First-principles data

When MnS24Ti7 [P1] is calculated with r2SCAN+rVV10, the mass density is 3.20 g cm⁻³, the energy above the convex hull of competing phases is 28 meV per atom and the E_coh is 4.54 eV/atom.
We ran r2SCAN+rVV10 on Ba3Ca4Sn4 [Immm] and found that its mass density is 4.38 g cm⁻³, its energy above the convex hull of competing phases is 10 meV per atom and its E_coh is 3.49 eV/atom.
When YRh4Ge2 [Pnma] is calculated with DFT-r2SCAN, the mass density is 9.86 g cm⁻³, the energy above the convex hull of competing phases is -10 meV per atom, the E_coh is 5.60 eV/atom and the density of states at the Fermi level is 0.37 per eV per atom.
When Al2La2Pd3 [Cmcm] is calculated with DFT-r2SCAN, the mass density is 7.22 g cm⁻³, the energy above the convex hull of competing phases is 3 meV per atom, the E_coh is 4.79 eV/atom and the density of states at the Fermi level is 0.52 per eV per atom.
When Cu2MgSnTe4 [I-4] is calculated with DFT-r2SCAN, the mass density is 5.41 g cm⁻³, the energy above the convex hull of competing phases is 26 meV per atom and the E_coh is 3.11 eV/atom.
We ran DFT-r2SCAN on LiCaSi2 [Pnma] and found that its mass density is 2.13 g cm⁻³, its energy above the convex hull of competing phases is -14 meV per atom, its E_coh is 3.70 eV/atom and its density of states at the Fermi level is 0.35 per eV per atom.
When tritin tetraoxide (Sn3O4) [P2_1/c] is calculated with r2SCAN+rVV10, the mass density is 6.18 g cm⁻³, the energy above the convex hull of competing phases is 25 meV per atom and the E_coh is 4.76 eV/atom.
When Ag2BeSnTe4 [I-4] is calculated with r2SCAN+rVV10, the mass density is 5.95 g cm⁻³, the energy above the convex hull of competing phases is 23 meV per atom and the E_coh is 3.18 eV/atom.
When GaNi2Y [P6_3/mmc] is calculated with r2SCAN+rVV10, the mass density is 7.12 g cm⁻³, the energy above the convex hull of competing phases is 17 meV per atom, the E_coh is 4.85 eV/atom and the density of states at the Fermi level is 0.53 per eV per atom.
We ran DFT-r2SCAN on Cu7Ge3 [C2/m] and found that its mass density is 8.62 g cm⁻³, its energy above the convex hull of competing phases is 87 meV per atom, its E_coh is 3.80 eV/atom and its density of states at the Fermi level is 0.29 per eV per atom.
When Hf3Nb3Sn2 [R32] is calculated with DFT-r2SCAN, the mass density is 10.87 g cm⁻³, the energy above the convex hull of competing phases is 71 meV per atom, the E_coh is 5.82 eV/atom and the density of states at the Fermi level is 1.26 per eV per atom.
When Rb2MgWO2(PO4)2 [P1] is calculated with DFT-r2SCAN, the mass density is 4.29 g cm⁻³, the energy above the convex hull of competing phases is 6 meV per atom and the E_coh is 5.46 eV/atom.
We ran DFT-r2SCAN on NbScSi [Pnma] and found that its mass density is 5.01 g cm⁻³, its energy above the convex hull of competing phases is 56 meV per atom, its E_coh is 5.68 eV/atom and its density of states at the Fermi level is 0.72 per eV per atom.
When hexagonal gadolinium oxysulphide is calculated with r2SCAN+rVV10, the mass density is 7.40 g cm⁻³, the energy above the convex hull of competing phases is -126 meV per atom and the E_coh is 6.95 eV/atom. As measured, it has a density of 7.3 g/cm³ (Tb-activated phosphor).
We ran DFT-r2SCAN on BHf2Pb [P6_3/mmc] and found that its mass density is 12.42 g cm⁻³, its energy above the convex hull of competing phases is -35 meV per atom, its E_coh is 6.00 eV/atom and its density of states at the Fermi level is 0.25 per eV per atom.
We ran r2SCAN+U+rVV10 on Cs2NaMoCl6 double perovskite [Fm-3m] and found that its mass density is 3.56 g cm⁻³ and its energy above the convex hull of competing phases is -31 meV per atom.
We ran DFT-r2SCAN on ScZr2NbC4 [Cmmm] and found that its mass density is 6.14 g cm⁻³, its energy above the convex hull of competing phases is 15 meV per atom, its E_coh is 7.40 eV/atom and its density of states at the Fermi level is 0.13 per eV per atom.
When HfIn2Mg [P4/mmm] is calculated with DFT-r2SCAN, the mass density is 8.52 g cm⁻³, the energy above the convex hull of competing phases is 4 meV per atom, the E_coh is 3.46 eV/atom and the density of states at the Fermi level is 0.31 per eV per atom.
When Ta2NbRe [Fm-3m] is calculated with DFT-r2SCAN, the mass density is 15.77 g cm⁻³, the energy above the convex hull of competing phases is 26 meV per atom, the E_coh is 7.75 eV/atom and the density of states at the Fermi level is 0.76 per eV per atom.
We ran DFT-r2SCAN on Ti5Si3 [P63/mcm] and found that its mass density is 4.38 g cm⁻³, its energy above the convex hull of competing phases is -38 meV per atom, its E_coh is 5.47 eV/atom and its density of states at the Fermi level is 0.49 per eV per atom. Measurements on Ti5Si3 (P63/mcm) find a density of 4.32 g/cm³ (pycnometry).
When GaNiSc [C2/m] is calculated with DFT-r2SCAN, the mass density is 6.12 g cm⁻³, the energy above the convex hull of competing phases is 54 meV per atom, the E_coh is 4.47 eV/atom and the density of states at the Fermi level is 0.61 per eV per atom.
When InNb5 [C2/m] is calculated with DFT-r2SCAN, the mass density is 8.64 g cm⁻³, the energy above the convex hull of competing phases is 71 meV per atom, the E_coh is 5.75 eV/atom and the density of states at the Fermi level is 0.99 per eV per atom.
We ran DFT-r2SCAN on CS3Y4 [I4/mmm] and found that its mass density is 4.77 g cm⁻³, its energy above the convex hull of competing phases is 62 meV per atom, its E_coh is 6.00 eV/atom and its density of states at the Fermi level is 0.30 per eV per atom.
We ran DFT-r2SCAN on CrNi15Sb4 [P4/mmm] and found that its mass density is 9.61 g cm⁻³, its energy above the convex hull of competing phases is 38 meV per atom, its E_coh is 4.24 eV/atom and its density of states at the Fermi level is 0.75 per eV per atom.